Simulation summary

| Formula | Symmetry | System | Functional | Remark | Result | experiment |
|---|---|---|---|---|---|---|
| LB4 (Li2B4O7) | I4_1cd, no. 110 | - | DSH | - | computed largest spacing between adjacent energy levels near the Fermi level 10.19 eV; computed gap between the highest occupied and lowest unoccupied levels 10.19 eV | optical gap 7.3 eV (absorption edge) |
| CrRbSe2 | R-3m, no. 166 | (11-20) face, 5.7 Å film | HISS | - | magnetic moment 0.8 μB per atom | - |
| MgCa2Sr2 | I4/mmm, no. 139 | - | MACE-MPA-0 (machine-learned potential) | - | enthalpy of formation 0.0 eV per atom | - |
| Ga2Co3Fe | P4/mmm, no. 123 | - | HSE12s | - | computed E_gap 0.0 eV | - |
| Ca2Al2O5 | Ima2 | Ga substituting for Al (6-fold site), 1 in 8 | GGA-PBEsol | - | ΔE_sub 3.0 eV | - |
| Al9Pd2Ba | P6/mmm, no. 191 | - | OFR2 | - | density of states within about 0.4 eV of the Fermi energy 0.352 states/eV per atom | - |
| BaScAgS2Se | Cmcm | (110) surface, 3.8 Å film | r2SCAN+rVV10 | - | CBM depth below vacuum 3.4 eV | - |
| tetragonal SrHfO3 | I4/mcm | W substituting for Hf, 1 in 6 | CAM-B3LYP | doubtful: the moment doesn't fit the electron count, so bands are partly filled on this k-mesh | computed largest spacing between adjacent energy levels near the Fermi level 3.571 eV; computed gap between the highest occupied and lowest unoccupied levels 0.000 eV; total magnetic moment per cell 1.5 μ_B; largest local magnetic moment (spin contribution) 1.124 μ_B | undoped SrHfO3 (cubic perovskite, Pm-3m): band gap 6.1 eV |
| PdCsO6I | P312, no. 149 | neutral interstitial Cs, 27-atom cell | HSE | doubtful: a hybrid seldom loses a moment, so this one has probably kept a false state from its start | computed largest spacing between adjacent energy levels near the Fermi level 3.069 eV; computed gap between the highest occupied and lowest unoccupied levels 0.000 eV; total magnetic moment per cell 0.000 μ_B; largest local magnetic moment (spin contribution) 0.000 μ_B | - |
| Ga2Mg6N | Fm-3m, no. 225 | - | GGA-PBEsol | - | computed E_gap 0.0 eV | - |
| RbK2PtO4 | I-4m2 | (100) surface, 12.7 Å film | WC | - | density of states within about 0.2 eV of the Fermi energy 1.563 states/eV per atom | - |
| TaZrSe2Te2 | P-3m1, no. 164 | - | r2SCAN+D3(BJ) | - | density of states within about 0.4 eV of the Fermi energy 0.374 states/eV per atom | - |
| VTa4HfC4 | P2/m, no. 10 | neutral interstitial C, 30-atom cell, from the pure elements | r2SCAN+SOC | doubtful: it includes the strain energy of another functional's geometry | formation energy E_f 0.3 eV | - |
| Zn2Cd3SSe4 | Cm, no. 8 | - | DD-PBE0 | - | computed largest spacing between adjacent energy levels near the Fermi level 1.487 eV; computed gap between the highest occupied and lowest unoccupied levels 1.487 eV | - |
| NpPd2Si2 | I4/mmm | (100) surface, 4.0 Å film | LDA | not the ground state | E_surf 1.9 J/m² | - |
| Pd3NaGe2 | Imma, no. 74 | Ag-for-Pd substitution (site 2 of 2), 1 in 18 | HSE03 | - | density of states within about 0.4 eV of the Fermi energy 0.176 states/eV per atom | - |
| K2NiF4-type potassium tetrafluorocobaltate(II) | - | - | GGA-PBEsol | - | magnetic moment 0.4 μB per atom | - |
| SrB2MnO6 | R-3 | neutral B vacancy, 40-atom cell, from the pure elements | GGA-PBEsol | - | formation energy E_f 8.2 eV | - |
| Na6CdGe2 | C2/m | In substituting for Cd, 1 in 4 | r²SCAN | - | density of states within about 0.4 eV of the Fermi energy 0.192 states/eV per atom | - |
| L10 PdMn | - | Mg-for-Mn substitution, 1 in 16 | GGA-PBEsol | - | density of states within about 0.4 eV of the Fermi energy 0.503 states/eV per atom; electron spin polarization in an energy window around E_F 0.85 %; total magnetic moment per cell 4.306 μ_B; largest local magnetic moment (spin contribution) 3.752 μ_B | - |
| B2 iron monosilicide | - | Ti-for-Si substitution, 1 in 16 | LDA | doubtful: the average over energy may be far from the value at the Fermi level itself, and can even change the other way | density of states within about 0.4 eV of the Fermi energy 0.516 states/eV per atom | - |
| indium gallium zinc oxide (InGaZnO4) | Cmcm, no. 63 | Mg-for-In substitution, 1 in 4 | HSE | doubtful | total magnetic moment per cell 1 μ_B | - |
| AlInTe3 | Cc, no. 9 | (010) face, 19.3 Å film | HSE | - | mean nearest-neighbour (NN) spacing 2.617 angstrom; vertical distance between the film's topmost and bottommost nuclei 18.15 angstrom; minimum distance between any two atoms 2.511 angstrom | - |
| Ag2Pt3 | P1, no. 1 | neutral Ag vacancy (site 2 of 4), 30-atom cell | r²SCAN | - | density of states within about 0.4 eV of the Fermi energy 0.817 states/eV per atom | - |
| Co7Nb | Fm-3m, no. 225 | neutral Co vacancy (next to 12 Co), 32-atom cell | GGA-PBEsol | - | density of states within about 0.4 eV of the Fermi energy 1.194 states/eV per atom; electron spin polarization in an energy window around E_F -47.75 %; total magnetic moment per cell 33.6 μ_B; largest local magnetic moment (spin contribution) 1.874 μ_B | - |
| lithium fluorosulfate (LiSO3F) | C2/m, no. 12 | atomically thin sheet, 1 layer | LDA | doubtful: it includes the strain energy of another functional's geometry | enthalpy of formation -2.1 eV per atom | - |
| Ru4WV5 | P4/mmm, no. 123 | (101) face, 11.7 Å film | r²SCAN | - | E_surf 3.1 J/m² | - |
| Y5LaAs6 | C2/m, no. 12 | neutral interstitial As, 36-atom cell, from the pure elements | r2SCAN+SOC | doubtful: it includes the strain energy of another functional's geometry | formation energy E_f 3.2 eV | - |
| Cu7Al3 | C2/m | (100) surface, 6.4 Å film | LDA | - | computed E_gap 0.0 eV | - |
| ZrHf2S4Se2 | Cm, no. 8 | atomically thin sheet, 1 layer | r2SCAN+rVV10 | - | directionally averaged hole effective mass (harmonic mean) 0.237 m_0 | - |
| NaKS | P4/nmm, no. 129 | neutral K-on-Na antisite, 24-atom cell, from the pure elements | AM05 | doubtful: it includes the strain energy of another functional's geometry | formation energy E_f 0.5 eV | - |
| SnGe4Te5 | Cm, no. 8 | Sb-for-Te substitution (site 5 of 5), 1 in 15 | GGA-PBEsol | - | a-axis lattice constant 7.451 angstrom; unit-cell parameter b 4.189 angstrom; length of lattice vector c 17.35 angstrom; mean distance between the dopant and its 6 nearest neighbours 2.887 angstrom; volume change per atom -1.152 % | - |